Calculated properties

Q: What does r2SCAN+rVV10 give for ZrK2GeS5 [Cmc21]?
A: The electron density of states mass is 0.71 m_e, the effective density of conduction states at 300 K is 1.5e+19 per cm³, the distance to the next conduction band is 0.21 eV, the hole mass is 1.2 m_e, the hole density of states mass is 2.7 m_e and the effective density of valence states at 300 K is 1.1e+20 per cm³.

Task: estimate the r2SCAN+rVV10 result for LaAsTe [Pnma].
Answer: distance to the next valence band 0.00 eV

Q: What does r2SCAN meta-GGA give for Ga4Pd4Zr3 [Immm]?
A: The permittivity at 633 nm (ε1) is -2.6 and the permittivity at 633 nm (ε2) is 20.

Task: estimate the r2SCAN+rVV10 result for TlCeTeS [R3m].
Answer: quadrupole coupling size (S) 1.28 MHz and highest NQR line (S) 0.638 MHz

Task: estimate the r2SCAN meta-GGA result for Ni3Zn2Al8 [Cmmm].
Answer: nearest neighbours (Ni–Al) 2.46 Å and nearest neighbours (Zn–Al) 2.50 Å

Task: estimate the r2SCAN meta-GGA result for Y4MgRh2Cu [P4/mmm].
Answer: wavelength (dip in reflectance) 570 nm and reflectance (dip in reflectance) 36 %

Q: What does r2SCAN meta-GGA give for Al3IrSc2 [P63/mmc]?
A: The elastic constant (C11) is 231 GPa, the elastic constant (C12) is 64.0 GPa, the elastic constant (C13) is 77.4 GPa, the elastic constant (C33) is 276 GPa and the elastic constant (C44) is 110 GPa.

Q: What does r2SCAN meta-GGA give for RaSrTa2O7 [Immm]?
A: The electrons per atom (filled shells, Ta 5d) is 2.4, the band centre from the valence band top (filled shells, Ta 5d) is -3.63 eV, the electrons per atom (filled shells, O 2p) is 5.0 and the band centre from the valence band top (filled shells, O 2p) is -2.20 eV.

Task: estimate the r2SCAN meta-GGA result for Ta5Co4P4 [I4/m].
Answer: nearest neighbours (Co–P) 2.17 Å and nearest neighbours (Ta–P) 2.58 Å

Task: estimate the r2SCAN meta-GGA result for Ni2InS3 [Pc].
Answer: states at the Fermi level per eV per atom of its element (Ni 3d) 0.41, states at the Fermi level per eV per atom of its element (In 5s) 0.005, states at the Fermi level per eV per atom of its element (In 5p) 0.022 and states at the Fermi level per eV per atom of its element (S 3p) 0.077

Task: estimate the r2SCAN meta-GGA result for Eu3GeO5 [Cmc21].
Answer: calculated whole band gap of the insulating spin 4.54 eV

Task: estimate the r2SCAN meta-GGA result for Ga2ZnCuCa [I-4m2].
Answer: bulk modulus 72 GPa

Q: What does r2SCAN meta-GGA give for SnPt2Ca5 [I4/mcm]?
A: The mean Bader charge (Ca) is 1.32 e, the mean Bader charge (Pt) is -2.01 e and the mean Bader charge (Sn) is -2.55 e.

Task: estimate the r2SCAN meta-GGA result for Sn2IrLa2 [C2/m].
Answer: mean Bader charge (La) 1.44 e, mean Bader charge (Ir) -1.66 e and mean Bader charge (Sn) -0.61 e

Q: What does r2SCAN + SOC give for PbCa3Se4 [Cmmm]?
A: The valence spin splitting is 0.00 meV, the valence spin splitting coefficient α is 0.00 eV Å, the conduction spin splitting is 0.00 meV and the conduction spin splitting coefficient α is 0.00 eV Å.

Q: What does r2SCAN+rVV10 shifted to the HSE06 gap give for C16H12FeN8 [C2/c]?
A: The refractive index at long wavelengths is 1.85, the electronic permittivity is 3.42, the refractive index at 589 nm is 1.94, the birefringence at long wavelengths is 0.314, the birefringence at 589 nm is 0.381 and the onset of direct absorption at 1 per μm is 2.76 eV.

Task: estimate the r2SCAN+rVV10 result for ZrCu2TlCl8 [P-1].
Answer: net magnetic moment 0.00 μB per atom

Task: estimate the r2SCAN meta-GGA result for Pt5MgSi [P4/mmm] (remark: metallic, and in good metals electrons carry most of the heat).
Answer: bulk over shear modulus 2.49, longitudinal sound speed 4.52 km/s, transverse sound speed 2.31 km/s, mean sound speed 2.59 km/s, Debye temperature 310 K and minimum lattice thermal conductivity 0.82 W/(m K)

Task: estimate the r2SCAN+rVV10 result for C18H17FO2S [P-1].
Answer: distance to the next valence band 0.01 eV

Task: estimate the r2SCAN+rVV10 result for Sn2As2Te5 [P-3m1].
Answer: electron density of states mass 0.62 m_e, effective density of conduction states at 300 K 1.2e+19 per cm³, distance to the next conduction band 0.12 eV, hole mass 0.11 m_e, hole density of states mass 0.52 m_e and effective density of valence states at 300 K 9.4e+18 per cm³

Task: estimate the r2SCAN+rVV10 result for Sr2Bi [I4/mmm].
Answer: states at the Fermi level per eV per atom of its element (Sr 4d) 0.27, states at the Fermi level per eV per atom of its element (Bi 6s) 0.007 and states at the Fermi level per eV per atom of its element (Bi 6p) 0.052

Q: What does r2SCAN meta-GGA give for Sn23Co6Ho7 [P-3m1]?
A: The reflectance (450 nm) is 58 %, the reflectance (550 nm) is 59 %, the reflectance (633 nm) is 60 % and the reflectance (650 nm) is 60 %.

Q: What does r2SCAN meta-GGA give for Sr2PtP2 [C2/m]?
A: The plasma frequency is 2.71 eV, the rms Fermi velocity is 4.89 ×10⁵ m/s, the resistivity times mean free path is 35.8 ×10⁻¹⁶ Ω m², the lowest plasma frequency is 0.80 eV, the highest plasma frequency is 4.35 eV and the resistivity times mean free path along best axis is 14.9 ×10⁻¹⁶ Ω m².

Task: estimate the r2SCAN meta-GGA result for Ta2MoGa [P4/mmm].
Answer: field gradient Vzz (Ta) -18.9 ×10²¹ V/m², field gradient's asymmetry (Ta) 0.00, quadrupole coupling size (Ta) 1452 MHz, highest NQR line (Ta) 311 MHz, field gradient Vzz (Mo) 7.16 ×10²¹ V/m² and field gradient's asymmetry (Mo) 0.00

Task: estimate the r2SCAN meta-GGA result for ZnLiFrS2 [I-4m2].
Answer: electron density of states mass 0.24 m_e, effective density of conduction states at 300 K 3e+18 per cm³, distance to the next conduction band 1.19 eV, hole mass 2.0 m_e, hole density of states mass 4.2 m_e and effective density of valence states at 300 K 2.1e+20 per cm³

Q: What does r2SCAN+rVV10 give for ZrRb2As2S6 [P-3]?
A: The electron mass (in the ab plane) is 2.2 m_e and the electron mass (along c) is 2.4 m_e.

Task: estimate the r2SCAN meta-GGA result for Pt3NiLa2Si4 [P-4m2].
Answer: elastic constant (C11) 239 GPa, elastic constant (C12) 79.1 GPa, elastic constant (C13) 119 GPa, elastic constant (C33) 213 GPa, elastic constant (C44) 76.0 GPa and elastic constant (C66) 36.3 GPa

Task: estimate the r2SCAN+U result for SnHfMnO6 [P42nm].
Answer: quadrupole coupling size (Hf) 1299 MHz, highest NQR line (Hf) 269 MHz, field gradient Vzz (Sn) 4.39 ×10²¹ V/m² and field gradient's asymmetry (Sn) 0.97

Task: estimate the r2SCAN meta-GGA result for Cu3Al [Pnma].
Answer: field gradient Vzz (Al) -0.29 ×10²¹ V/m², field gradient's asymmetry (Al) 0.80, quadrupole coupling size (Al) 1.04 MHz and highest NQR line (Al) 0.284 MHz

Task: estimate the r2SCAN+U result for WFeO3F2 [Cmcm].
Answer: field gradient Vzz (Fe) 10.1 ×10²¹ V/m², field gradient's asymmetry (Fe) 0.67, field gradient Vzz (W) -15.8 ×10²¹ V/m², field gradient's asymmetry (W) 0.96, field gradient Vzz (F) -6.34 ×10²¹ V/m² and field gradient's asymmetry (F) 0.91

Q: What does r2SCAN meta-GGA give for OsNi3Ce2Si4 [P-4m2]?
A: The nearest neighbours (Ni–Si) is 2.33 Å, the nearest neighbours (Os–Si) is 2.39 Å and the nearest neighbours (Ce–Ni) is 3.08 Å.

Task: estimate the r2SCAN meta-GGA result for CoHfGe2 [P4/nmm].
Answer: nearest neighbours (Co–Ge) 2.35 Å, nearest neighbours (Ge–Ge) 2.70 Å and nearest neighbours (Hf–Ge) 2.81 Å